SiH₃Cl* → SiH₃* + Cl* on a CoSi(100) slab (Co/Si-terminated) with a preadsorbed Cp coverage of 1.9 nm⁻², supercell area of 1.56 nm² by optB88-vdW//rev-vdW-DF2 (remark: the same calculation in rev-vdW-DF2 missed its lab check on clean surfaces' barriers; the barrier may be too high, as the path starts above the reactants' lowest state; the clean surface's value is doubtful; the clean surface's cell may differ in width) -> transition-state energy relative to that on the clean surface, both referenced to the gas phase 0.04 eV
Ta_i in amorphous Hf₄₁Si₁₁N₄₈, largest-void insertion with ionic relaxation, mean of the per-site values by PBEsol on r²SCAN geometries (remark: not checked against measurements; a learned potential made the glass) -> dissolution energy relative to bulk Ta 0.23 eV
HfZrO₄ (HZO) (#7), N_O–C_O, polar orthorhombic phase, Hf and Zr in alternate (001) planes, charge 0, spin 1/2, on the O site with 2 Hf and 2 Zr at a mean 2.19 Å and the O site with 2 Hf and 2 Zr at a mean 2.19 Å, about C1 symmetry, nucleus: Hf with 6 O at 2.07 to 2.22 Å and 1 C at 2.38 Å, 2.38 Å from the atom with the most spin by PBEsol on HSE06 geometries (remark: the isotropic part lacks core polarization) -> Hf-177 isotropic HFCC 61.2 MHz, ¹⁷⁷Hf anisotropic hyperfine parameter b (A∥ = a + 2b) 5.13 MHz
amorphous InGaO_x (In/Ga = 1/5), O atom (bonded to 1 In and 3 Ga; 3.01 Å from the defect) at interstitial H (charge +1; as a hydroxyl; nearest metals Ga at 2.3 Å, In at 2.6 Å, Ga at 2.7 Å, In at 2.9 Å and In at 2.9 Å) by LAK on r²SCAN geometries (remark: such values missed their lab check; a learned potential made the glass) -> ¹⁷O quadrupolar coupling constant C_Q 2.63 MHz
FE ZrO₂(001) (Pca2_1) between Co-terminated CoSi₂(001) plates with no voltage across them, 8 cation planes thick, fluorite-type CoSi2 strained to fit the film, abrupt single-domain model, polarization counted from cubic fluorite, polarized from bottom to top, with one O moved from the film's outermost layer into the electrode at the bottom interface, one per 53 Å², neutral cell by r²SCAN+rVV10 (remark: not checked against measurements) -> shortest O–Co separation of the relocated O after relaxation 1.82 Å
hydroxylated α-Al2O3(1-102), with 4.1 terminal OH and 4.1 bridging OH per nm², O atom (bonded to H and C, and to Al of the surface; accepting an H bond from O, donating an H bond to O) of intact adsorbed MeOH, coverage 0.82 per nm² by r²SCAN+rVV10 -> internuclear distance of the oxygen-hydrogen bond 1.03 Å, internuclear distance of the oxygen-carbon bond 1.44 Å, adsorbate–substrate bond distance d(O–Al) 1.92 Å, H···acceptor distance of the hydrogen bond accepted from O 2.27 Å, H···O distance of the donated hydrogen bond 1.52 Å, z − z(top heavy atom of the adsorbate-free surface) 0.1 Å
diamond cubic Si (Fd-3m), Cd on Si's site, net spin 3 μB at charge +1 and 2 μB at charge 0 by HISS (remark: the spin is unsure; the carrier changes its orbital on the way; such barriers missed their lab check, and real ones can be far lower) -> Marcus activation energy for electron capture by the defect in charge state +1 1.40 eV, ΔEb for h⁺ capture (Marcus), initial charge state 0 0.04 eV
breaking of the Si–N bond in the SiCN model compound Si(CH₃)₃-NHSiH₃ by HF combined with H₃PO₄ under aqueous conditions, extra explicit H2O: 3, etchant: 1 mol/L, preassociated, pathway: direct, no adduct by ωB97M-V/C-PCM//B3LYP-D4 (remark: this method missed its lab check; a lower path may exist; ωB97M-V's Si-N barriers are far below those from measured etch rates) -> Δ‡G at 25 °C (greatest increase from the reactants or any preceding local minimum) 51.4 kJ/mol, log10 of the per-bond transition state theory rate in s⁻¹ at 25 °C with 1 M preformed etchant complex 3.8
reaction CoCp(CO)2* → Co(cyclo[CCHCHCHCH])(CO)2* + H* on Si-terminated CoSi2(111) precovered with 5.4 CH3 per nm², supercell area of 1.49 nm² by RPBE//rev-vdW-DF2 (remark: the surface itself rearranges; it binds differently on the clean surface) -> transition-state energy relative to that on the clean surface, both referenced to the gas phase 0.62 eV
the reaction CH3OH* → CH3O* + H* on Ru(10-15) precovered with 5.9 C2H5 per nm², 1.35 nm² cell by harmonic transition-state theory on r²SCAN+rVV10//rev-vdW-DF2 (remark: the same calculation in rev-vdW-DF2 missed its lab check on clean surfaces' barriers; the layer has a lower arrangement that the search missed; the search may have missed a lower arrangement of the layer; any barrier to entering the layer is left out) -> log10 of the reactive sticking probability at 300 °C, assuming no blocking by the layer -2.5
SrF2(111), reaction Sr* + 2 F* + iPrOH(g) → Sr vacancy + SrF(OiPr)(g) + HF(g) at a top Sr atom (originally bonded to 7 F), 1.29 nm² cell by ωB97M-V//r²SCAN+rVV10 (remark: r2SCAN+rVV10 missed its lab check on which materials etch) -> overall reaction energy, normalised to the number of atoms removed 7.56 eV
CH₃OH* → CH₂OH* + H* on Ir(111) precovered with 2.9 CH₂CHCH₂/nm², supercell area of 1.03 nm² by optB88-vdW//rev-vdW-DF2 (remark: the same calculation in rev-vdW-DF2 missed its lab check on clean surfaces' barriers) -> transition-state energy relative to the adsorbed reactant 0.96 eV, reverse Ea relative to isolated adsorbed products 0.92 eV, apparent activation energy relative to the gas-phase reactant 0.39 eV
Re (P63/mmc), in tension along [2-1-10], other stresses relaxed by r2SCAN (remark: in r2SCAN the structure is unstable, or nearly so, even before it's strained; the structure may change to another form before the highest stress) -> transverse strain ε⊥ orthogonal to [0001] and the load under an applied tensile strain of 8.1% -3.1 %, transverse strain ε⊥ orthogonal to [0001] and the load under an applied tensile strain of 8.8% -3.3 %, transverse strain ε⊥ orthogonal to [0001] and the load under an applied tensile strain of 10% -3.8 %, transverse strain ε⊥ orthogonal to [0001] and the load under an applied tensile strain of 12.5% -4.9 %, transverse strain ε⊥ orthogonal to [0001] and the load under an applied tensile strain of 14.2% -5.7 %, transverse strain ε⊥ orthogonal to [0001] and the load under an applied tensile strain of 15% -6.1 %
4H-SiC (P63mc), B on Si's site next to interstitial F, 4H polytype, charge -1, spin 1/2, on the quasi-cubic site of Si, about C1 symmetry, nucleus: C with 3 Si at 1.80 to 1.83 Å and 1 F at 1.90 Å, with the most spin by PBEsol on HSE06 geometries (remark: this charge is never the stable one) -> carbon-13 contact hyperfine coupling 57.7 MHz, axial component b of the carbon-13 hyperfine tensor (A∥ = a + 2b) 50.1 MHz, Voronoi spin population of the atom 0.525 electrons
C (Fd-3m), Ge on C's site next to a vacancy of C, charge +1, spin 1/2, about C2h symmetry, nucleus: Ge with 6 C at 2.02 to 2.04 Å, part of the defect, 2.02 Å from the atom with the most spin by PBEsol on HSE06 geometries (remark: the isotropic part lacks core polarization) -> ⁷³Ge isotropic HF parameter a 26.8 MHz, anisotropic ⁷³Ge hyperfine coupling constant b (A∥ = a + 2b) -0.76 MHz
a bilayer of GaSe-type GaInS2 (S-In-Ga-S from the bottom) on PtSe2 in AbC AbbA stacking, sites lettered from the bottom, anions in capitals, strained to a common lattice by rev-vdW-DF2 with spin-orbit coupling (remark: not checked against measurements) -> VBM relative to the vacuum level above (at 0.28 of the way from Γ to K) -5.249 eV, fraction of the VBM probability density in layer 1 from the bottom 83 %, fraction of the VBM probability density in layer 2 from the bottom 17 %, Γ-point CB edge position vs. top vacuum level -4.372 eV, fraction of the CBM state localized on layer 1 from the bottom 8 %, fraction of the CBM state localized on layer 2 from the bottom 92 %
MoP (molybdenum phosphide) (#187), diffusion of interstitial Zn by RPBE on r²SCAN geometries (remark: not checked against measurements) -> migration energy for three-dimensional diffusion 1.46 eV, transition-state solution energy of Zn, highest saddle, vs. elemental bulk Zn 6.05 eV
structurally rearranged amorphous SiO₂ carrying free OH groups after adsorbing 0.7 HF molecules per square nanometer, 1.45 nm² supercell by r²SCAN+rVV10 (remark: a rebuilt layer, which a real surface needn't reach; from a provisional projection; one patch of a glass that a learned potential made) -> mean ICOHP for F-Si pairs where the added F binds to 1 Si -9.18 eV, mean BO(F–Si) by ICOBI, added F bonded to 1 Si 0.69
indium aluminum nitride InAl₇N₈ (#8), Re_Al center, atomically ordered alloy, substitution at the 4b Wyckoff site, 4 neighbouring N atoms, average site–N distance 1.90 Å by r2SCAN (remark: the spin is unsure) -> on-site magnetic moment of Re in the +3 charge state, integrated over the PAW sphere 0.73 μB, on-site magnetic moment of Re in the +2 charge state, integrated over the PAW sphere 1.49 μB, on-site magnetic moment of Re in the +1 charge state, integrated over the PAW sphere 0.84 μB, on-site magnetic moment of Re in the -1 charge state, integrated over the PAW sphere 3.37 μB
Wulff-shaped particle of α-PbO2-type (Pbcn) TiO2, in H2O at Δμ = -1.0 eV (reference: free H2O molecule at 0 K), bulk-plus-surface energy model only by PBEsol on r²SCAN+rVV10 geometries (remark: the same calculation in r2SCAN+rVV10 missed its lab check; probably wrong, as the bulk phases come out in the wrong order) -> equivalent sphere diameter above which it is more stable than the rutile (P42/mnm) phase (at that phase's density) 9.2 nm
substitutional carbon (C_O) with additional hydrogen near the a-HfO₂/a-InGaZn₄O₇ heterointerface, within non-crystalline InGaZn₄O₇, 3.7 Å from interface no. 1 by TASK (remark: one site in one model; a metastable level in HSE06; the glass itself may hold the carrier; includes a wider rearrangement of the stack; the same calculation in HSE06 missed its lab check) -> defect level (+4/+3) above EV of a-InGaZn₄O₇ 0.69 eV
the reaction NH2* → NH* + H* on Si-terminated Mo5Si3(110) by harmonic transition-state theory on optB88-vdW//rev-vdW-DF2 (remark: the same calculation in rev-vdW-DF2 missed its lab check on barriers) -> log10 kf(200 °C) in s⁻¹ -0.3, log10 kf(300 °C) in s⁻¹ 2.0, log10 kf(400 °C) in s⁻¹ 3.7, log10 of the reverse rate constant in s⁻¹ at 300 °C, per site at unit coverages -0.6
cubic yttria (#206), V_O–N_O, C1-symmetric defect with net charge +1 by RPBE at r²SCAN's lattice -> smallest bond length r(N–Y) at the defect centre 2.162 Å
hydroxylated HfO₂(1̄11) of the monoclinic phase, with 2.3 terminal and 2.3 bridging OH groups per nm², reaction O-H* + O-InMe2* → (O)2InMe* + CH4 (later ligand exchange; following O-H* + InMe3 → O-InMe2* + CH4; the grafted In is bonded to one O and one OH of the surface), cell area 1.31 nm² by transition-state theory on r²SCAN+rVV10 (remark: this method missed its lab check on barriers) -> log10 of the barrier-crossing rate constant (k in s⁻¹) at 100 °C -6.6, log10 of the barrier-crossing rate constant (k in s⁻¹) at 200 °C -2.5, log10 of the barrier-crossing rate constant (k in s⁻¹) at 300 °C 0.3, log10 of the barrier-crossing rate constant (k in s⁻¹) at 400 °C 2.2
amorphous In-Ga-Zn oxide (In:Ga:Zn = 1:3:2), Ga atom (bonded to 4 O; 1.61 Å from the defect) at an O vacancy (charge 0; the missing O was bonded to 3 Ga; nearest metals Ga at 1.6 Å, Ga at 2.5 Å, Zn at 2.6 Å, Ga at 2.6 Å and Ga at 3.3 Å) by HSE06 on r²SCAN geometries (remark: such values missed their lab check; a learned potential made the glass) -> ⁷¹Ga QCC (C_Q) 45.0 MHz
N_O defect near the Al₂O₃-on-Al₀.₂₅Ga₀.₇₅N(0001) interface, depth 1.1 Å in a-Al₂O₃ from interface 2 with the N face (0001̄) of Al₀.₂₅Ga₀.₇₅N, site with 3 Al neighbours by HSE06 (remark: one site in one model) -> net spin magnetic moment in charge state -1 0.00 μB, d_min of the N atom (bond to Al, q = -1) 1.754 Å, IAO charge of the N atom, charge state -1 -1.16 e
bare tetragonal SrTiO3(001), TiO2-ended, ordered monolayer of the thiol C6H6S (R-SH → RS* + H*, R = phenyl, H* on a surface anion) by rev-vdW-DF2 (remark: not checked against measurements; a small difference, which magnifies errors) -> reaction energy per additional molecule as coverage goes from 2.20 to 3.30 nm⁻² (negative if favourable) -1.0 eV
single Zn adatom at an A step (with a square microfacet) of Al(111) by PBEsol (remark: the same calculation in r2SCAN+rVV10 missed its lab check on barriers) -> activation energy for adatom hopping on the upper terrace 0.043 eV, step-edge diffusion barrier (hopping along the step's foot) 0.336 eV, energy barrier for an adatom at the upper step edge to hop down to the lower terrace 0.178 eV, step-edge (Ehrlich–Schwoebel) barrier for interlayer hopping, descent saddle minus terrace saddle 0.104 eV, exchange barrier for interlayer transport down the step, measured from the upper-edge site 0.007 eV, step-edge (Ehrlich–Schwoebel) barrier for interlayer exchange, descent saddle minus terrace saddle -0.068 eV
wurtzite gallium(III) nitride, P_N–Be_Ga, charge 0, spin 1/2, about Cs symmetry, nucleus: Ga with 4 N at 1.97 to 1.98 Å, 3.14 Å from the atom with the most spin by DD-PBE0 on HSE06 geometries (remark: the isotropic part lacks core polarization) -> isotropic hyperfine parameter a(⁶⁹Ga) -15.0 MHz, ⁶⁹Ga anisotropic hyperfine parameter b (A∥ = a + 2b) 1.13 MHz
elementary step Cu(CH₃C(O)CHC(CH₂)O)* → Cu* + CH₃C(O)CHC(CH₂)O* on θ-CuAl₂(101) with Al/Cu termination by r²SCAN+rVV10//rev-vdW-DF2 (remark: this method puts whole depositions too far uphill) -> surface reaction energy ΔE, each adsorbate in its own cell -0.47 eV
single layer of WS₂, one impact of a neutral 25 eV Ar atom, incident along the normal, aimed at a point 0.1 Å from the highest W atom, on a line that passes 1.77 Å from S at the top and 1.80 Å from S at the top, slab at 0 K, at the moment of the greatest force on the projectile by PBEsol on r²SCAN geometries (remark: not checked against measurements; one trajectory, not a mean) -> potential energy with respect to the substrate at rest and the projectile at infinite separation 16.94 eV
the reaction NiHCl* + H* → NiCl* + H2* on Al-terminated Ni2Al3(10-11) by rev-vdW-DF2 (remark: this method puts whole depositions too far uphill) -> surface reaction energy ΔE, each adsorbate in its own cell 0.77 eV